Calculations on C on O's site next to Y on Zr's site in monoclinic ZrO2 [P21/c] (in its lowest form at each charge) with hybrid DFT (HSE06) (remark: the supercell may bias an open shell's anisotropy; not checked against measurements) yield a transition level above the valence band top at a hydrostatic volume change of -1.5% (+2/0) of 3.271 eV, a transition level above the valence band top at -2% biaxial strain in the (001) plane (+2/0) of 3.345 eV, a transition level above the valence band top at +2% biaxial strain in the (001) plane (+2/0) of 3.157 eV, a transition level above the valence band top at -1% strain under uniaxial stress along [100] (+2/0) of 3.261 eV and a transition level above the valence band top at +1% strain under uniaxial stress along [100] (+2/0) of 3.172 eV. With hybrid DFT (HSE06), we obtain for B-site Cu in cubic BAs [F$\bar{4}$3m, no. 216] (most stable geometry for each charge state) (remark: not checked against measurements) a transition level above the valence band top at a hydrostatic volume change of -1.5% (-1/-2) of 1.004 eV, a transition level above the valence band top at a hydrostatic volume change of +1.5% (-1/-2) of 1.001 eV, a transition level above the valence band top at -2% biaxial strain in the (001) plane in the most favourable orientation (-1/-2) of 0.983 eV, a transition level above the valence band top at +2% biaxial strain in the (001) plane in the most favourable orientation (-1/-2) of 0.955 eV and a transition level above the valence band top at +1% strain under uniaxial stress along [110] in the most favourable orientation (-1/-2) of 0.992 eV. With hybrid DFT (HSE06), we obtain for the Cl–Ga complex (Cl$_{\mathrm{O}}$–Ga$_{\mathrm{Al}}$) in alpha-Al$_2$O$_3$ (most stable geometry for each charge state) (remark: the supercell may bias an open shell's anisotropy; a charge isn't stable at this strain; not checked against measurements) a transition level above the valence band top at a hydrostatic volume change of -1.5% (+2/+1) of -0.030 eV and a transition level above the valence band top at -2% biaxial strain in the (001) plane (+2/+1) of -0.147 eV. With hybrid DFT (HSE06), we obtain for the As–Mg complex (As$_{\mathrm{Si}}$–Mg$_{\mathrm{Si}}$) in α-quartz SiO$_2$ (most stable geometry for each charge state) (remark: the supercell may bias an open shell's anisotropy; not checked against measurements) a transition level above the valence band top at a hydrostatic volume change of -1.5% (0/-1) of 2.145 eV, a transition level above the valence band top at a hydrostatic volume change of +1.5% (0/-1) of 2.197 eV, a transition level above the valence band top at -2% biaxial strain in the (001) plane (0/-1) of 2.075 eV, a transition level above the valence band top at +2% biaxial strain in the (001) plane (0/-1) of 2.268 eV, a transition level above the valence band top at -1% strain under uniaxial stress along [100] in the most favourable orientation (0/-1) of 2.169 eV and a transition level above the valence band top at +1% strain under uniaxial stress along [100] in the most favourable orientation (0/-1) of 2.207 eV. Calculations on the Hf–N complex (Hf$_{\mathrm{Al}}$–N$_{\mathrm{i}}$) in AlN (most stable geometry for each charge state) with hybrid DFT (HSE06) (remark: not checked against measurements) yield a transition level above the valence band top at a hydrostatic volume change of -1.5% (+1/0) of 1.828 eV, a transition level above the valence band top at a hydrostatic volume change of +1.5% (+1/0) of 1.845 eV, a transition level above the valence band top at -2% biaxial strain in the (001) plane (+1/0) of 2.089 eV, a transition level above the valence band top at +2% biaxial strain in the (001) plane (+1/0) of 1.596 eV, a transition level above the valence band top at -1% strain under uniaxial stress along [100] in the most favourable orientation (+1/0) of 1.944 eV and a transition level above the valence band top at +1% strain under uniaxial stress along [100] in the most favourable orientation (+1/0) of 1.821 eV. Calculations on the N–vacancy complex (N$_{\mathrm{O}}$–V$_{\mathrm{La}}$) in rhombohedral LaAlO$_3$ [R$\bar{3}$c, no. 167] (most stable geometry for each charge state) with hybrid DFT (HSE06) (remark: rough, as the host's stress is far from linear; the supercell may bias an open shell's anisotropy; its two charges lie on unlike sites or axes; not checked against measurements) yield a transition level above the valence band top at a hydrostatic volume change of -1.5% (+1/-3) of 2.021 eV, a transition level above the valence band top at a hydrostatic volume change of +1.5% (+1/-3) of 2.024 eV, a transition level above the valence band top at +2% biaxial strain in the (001) plane (+1/-3) of 1.957 eV and a transition level above the valence band top at -1% strain under uniaxial stress along [100] in the most favourable orientation (+1/-3) of 1.945 eV. With hybrid DFT (HSE06), we obtain for F on O's site next to P on Si's site in HfSiO4 [I41/amd] (in its lowest form at each charge) (remark: the pair may not be bound; not checked against measurements) a transition level above the valence band top at a hydrostatic volume change of -1.5% (+2/0) of 3.859 eV, a transition level above the valence band top at a hydrostatic volume change of +1.5% (+2/0) of 3.845 eV, a transition level above the valence band top at -2% biaxial strain in the (001) plane (+2/0) of 3.805 eV, a transition level above the valence band top at +2% biaxial strain in the (001) plane (+2/0) of 3.898 eV, a transition level above the valence band top at -1% strain under uniaxial stress along [100] in the most favourable orientation (+2/0) of 3.849 eV and a transition level above the valence band top at +1% strain under uniaxial stress along [100] in the most favourable orientation (+2/0) of 3.872 eV. Calculations on the Be–P complex (Be$_{\mathrm{Ga}}$–P$_{\mathrm{N}}$) in GaN (most stable geometry for each charge state) with hybrid DFT (HSE06) (remark: not checked against measurements) yield a transition level above the valence band top at a hydrostatic volume change of -1.5% (+1/0) of 0.805 eV, a transition level above the valence band top at a hydrostatic volume change of +1.5% (+1/0) of 0.846 eV, a transition level above the valence band top at -2% biaxial strain in the (001) plane (+1/0) of 0.841 eV, a transition level above the valence band top at +2% biaxial strain in the (001) plane (+1/0) of 0.716 eV, a transition level above the valence band top at -1% strain under uniaxial stress along [100] in the most favourable orientation (+1/0) of 0.896 eV and a transition level above the valence band top at +1% strain under uniaxial stress along [100] in the most favourable orientation (+1/0) of 0.889 eV. With hybrid DFT (HSE06), we obtain for antisite Ga on the Sb sublattice in GaSb (most stable geometry for each charge state) (remark: the spin is unsure; it may have changed its form; not checked against measurements) a transition level above the valence band top at a hydrostatic volume change of -1.5% (0/-1) of 0.024 eV, a transition level above the valence band top at -2% biaxial strain in the (001) plane in the most favourable orientation (0/-1) of 0.014 eV and a transition level above the valence band top at -1% strain under uniaxial stress along [110] in the most favourable orientation (0/-1) of 0.012 eV.